Formula  Symmetry  Method  Result
rhombohedral Ga5N3P2  R-3m  LDA  density of states within about 0.2 eV of the Fermi energy 0.228 states/eV per atom
trigonal Zr2Se3Te  P3m1  HSE06+D3(BJ)  density of states within about 0.2 eV of the Fermi energy 0.130 states/eV per atom; polycrystalline shear modulus in the Voigt-Reuss-Hill approximation 30.22 GPa; Young's modulus (Voigt–Reuss–Hill average) 72.54 GPa; C11 108.4 GPa; C12 20.65 GPa; C13 13.45 GPa